DFT results

LAK on r2SCAN geometries predicts that hexagonal ZnO (P63mc) with Mo substituting for 6.25% of the Zn atoms (2.6×10²¹ cm⁻³) (periodic array of neutral dopants, at the undoped r2SCAN lattice, site symmetry m, no spin-orbit coupling) (remark: the same calculation in HSE06 missed its lab check; another form is close in energy, and other methods may prefer it) has an optical effective mass of the electrons of 0.691 m_e and a unscreened plasma energy of 2.30 eV. r2SCAN gives a vacant Ge site near the interface between a SiO2 layer and the underlying Si0.75Ge0.25(110) held at the in-plane lattice constant of Si (6.5 Å into the Si0.75Ge0.25 from interface 2, at a site bonded to 1 Ge + 3 Si, Fermi level at the VBM of Si0.75Ge0.25, against Ge) (remark: one site in one model; includes a wider rearrangement of the stack; not checked against measurements) a formation energy (charge 0) of 3.21 eV, a formation energy (charge -1) of 3.47 eV and a formation energy (charge -2) of 4.02 eV. HSE06 predicts that the point defect Ti_La in hexagonal La2O3 (space group P-3m1) (net spin 1 μB at charge 0 and 0 μB at charge -1, in a metastable form at charge 0) (remark: the spin is unsure) has a mass-weighted displacement ΔQ between the charge states (0/-1) of 7.51 amu^½ Å and a largest displacement of an atom between the charge states (0/-1) of 0.68 Å. r2SCAN gives an added N atom (bonded to 3 W at 2.00 to 2.16 Å and 1 Hf at 2.10 Å; 1.3 Å outside the electrode's outer plane) at N on O's site (1.3 Å outside the electrode's outer plane) in a stack of amorphous HfO2 between W(110) electrodes with 6.2 more O per nm² (remark: one small model of the interface; the stack has a lower, rebuilt form) a Bader charge of N (ground state) of -1.55 e.